With HSE06-D3(BJ)//r2SCAN+rVV10, we obtain for the reaction Zr(C2H5)2* + 2 F* → Zr vacancy + ZrF2(C2H5)2(g) at a top Zr atom (originally bonded to 6 F) on β-ZrF4(-111) (1.80 nm² cell) (remark: not checked against measurements) a desorption energy of the etch product of 2.23 eV.
With rev-vdW-DF2//r2SCAN+rVV10, we obtain for the reaction Al(hfac)3* → Al vacancy + Al(hfac)3(g) at a top Al atom (originally bonded to 5 F) on α-AlF3(01-12), 5c site (lateral cell area of 1.92 nm²) (remark: not checked against measurements; a state may be metastable) a desorption energy of the etch product of 2.26 eV.
Calculations on the reaction Hf(SCH3)3* + F* → Hf vacancy + HfF(SCH3)3(g) at a top Hf atom (originally bonded to 6 F) on (100) surface of HfF4 (lateral cell area of 1.52 nm²) with rev-vdW-DF2//r2SCAN+rVV10 (remark: not checked against measurements; a state may be metastable) yield a desorption energy of the etch product of 3.14 eV.
Calculations on the reaction AlH* + 2 F* → Al vacancy + AlHF2(g) at a top Al atom (originally bonded to 3 F and 3 O) on fluorinated (0001)-oriented alpha-phase Al2O3, fluorine areal density 10.2×10¹⁴ cm⁻² (with surface reconstruction, 1.37 nm² surface cell) with ωB97M-V//r2SCAN+rVV10 (remark: not checked against measurements; a state may be metastable; the starting site has a lower form; the surface has many rebuilt forms, and lower ones may exist) yield a desorption energy of the etch product of 4.34 eV.
Calculations on the reaction Cu(OCH3)2* → Cu vacancy + Cu(OCH3)2(g) at a top Cu atom (originally bonded to 4 Cl) on (001) surface of CuCl2 (lateral cell area of 1.67 nm²) with RPBE//r2SCAN+rVV10 (remark: not checked against measurements; a lower magnetic state may exist; a state may be metastable; its electronic state is in doubt) yield a desorption energy of the etch product of 1.71 eV.
Calculations on the reaction Mg(DME)* + 2 F* → Mg vacancy + MgF2(DME)(g) (DME = 1,2-dimethoxyethane) at a top Mg atom (originally bonded to 5 F) on (110) surface of MgF2 (lateral cell area of 1.58 nm²) with RPBE//r2SCAN+rVV10 (remark: not checked against measurements) yield a desorption energy of the etch product of 3.67 eV.
With HSE06-D3(BJ)//r2SCAN+rVV10, we obtain for the reaction GaI* + 2 F* → Ga vacancy + GaF2I(g) at a top Ga atom (originally bonded to 3 F and 2 O) on fluorinated β-Ga2O3(010) with 11.6×10¹⁴ F/cm² (lateral cell area of 1.37 nm²) (remark: not checked against measurements; the surface is metastable, as it has a lower form) a desorption energy of the etch product of 4.64 eV.
With rev-vdW-DF2//r2SCAN+rVV10, we obtain for the reaction Hf(hfac)3* + F* → Hf vacancy + HfF(hfac)3(g) at a top Hf atom (originally bonded to 5 F and 1 O) on a-HfO2 surface, F surface density 6.7 nm⁻² (lateral cell area of 1.19 nm²) (remark: not checked against measurements; a state may be metastable; crowded by its periodic images; one patch of a glass that a learned potential made; the surface is metastable, as it has a lower form) a desorption energy of the etch product of 3.30 eV.
With HSE06-D3(BJ)//r2SCAN+rVV10, we obtain for the reaction HfBr3* + F* → Hf vacancy + HfFBr3(g) at a top Hf atom (originally bonded to already come out onto the surface, 6.3 Å from its site, and has 6 F) on fluorinated monoclinic HfO2(-111) surface at a F coverage of 18.3 nm⁻² (with surface reconstruction, 1.31 nm² surface cell) (remark: not checked against measurements; the surface has many rebuilt forms, and lower ones may exist; the surface is metastable, as it has a lower form) a desorption energy of the etch product of 2.82 eV.
With r2SCAN+rVV10, we obtain for the reaction GaI3* → Ga vacancy + GaI3(g) at a top Ga atom (originally bonded to 5 F) on GaF3(01-12) at its fivefold site (2.01 nm² cell) (remark: not checked against measurements; a state may be metastable) a desorption energy of the etch product of 2.42 eV.
Calculations on the reaction Mg(hfac)* + Cl* → Mg vacancy + MgCl(hfac)(g) at a top Mg atom (originally bonded to 5 Cl) on (10-14) surface of MgCl2 (lateral cell area of 1.56 nm²) with r2SCAN+rVV10 (remark: not checked against measurements) yield a desorption energy of the etch product of 2.67 eV.
Calculations on the reaction Zn(CO)* + 2 F* → Zn vacancy + ZnF2(CO)(g) at a top Zn atom (originally bonded to 4 F and 1 O) on fluorinated w-ZnO(10-10) (11.9 F/nm²) (lateral cell area of 1.34 nm²) with RPBE//r2SCAN+rVV10 (remark: not checked against measurements; the surface is metastable, as it has a lower form) yield a desorption energy of the etch product of 1.11 eV.
Calculations on the reaction Hf(PMe3)2* + 4 F* → HfF4(PMe3)2(g) at the added Hf atom (originally bonded to 6 F) on HfF4(100) with one added HfF4 unit (lateral cell area of 1.52 nm²) with HSE06-D3(BJ)//r2SCAN+rVV10 (remark: not checked against measurements; a state may be metastable) yield a desorption energy of the etch product of 2.84 eV.
Calculations on the reaction Sc(C2H5)* + 2 F* → Sc vacancy + ScF2(C2H5)(g) at a top Sc atom (originally bonded to 5 F) on five-coordinate site of ScF3(100) (lateral cell area of 1.62 nm²) with r2SCAN+rVV10 (remark: not checked against measurements; the vacancy's form may be peculiar to r2SCAN+rVV10) yield a desorption energy of the etch product of 5.02 eV.
With HSE06-D3(BJ)//r2SCAN+rVV10, we obtain for the reaction InH2* + F* → In vacancy + InH2F(g) at a top In atom (originally bonded to 6 F) on (01-12) surface of InF3 (lateral cell area of 1.17 nm²) (remark: not checked against measurements; a state may be metastable) a desorption energy of the etch product of 3.34 eV.
Calculations on the reaction Ni(OH)2* → Ni vacancy + Ni(OH)2(g) at a top Ni atom (originally bonded to 5 Cl) on (10-14) surface of NiCl2 (lateral cell area of 1.44 nm²) with rev-vdW-DF2//r2SCAN+rVV10 (remark: not checked against measurements) yield a desorption energy of the etch product of 3.28 eV.
Calculations on the reaction Co(HCOO)2* → Co vacancy + Co(HCOO)2(g) at a top Co atom (originally bonded to 5 Cl) on (10-14) surface of CoCl2 (lateral cell area of 1.49 nm²) with rev-vdW-DF2//r2SCAN+rVV10 (remark: not checked against measurements) yield a desorption energy of the etch product of 2.00 eV.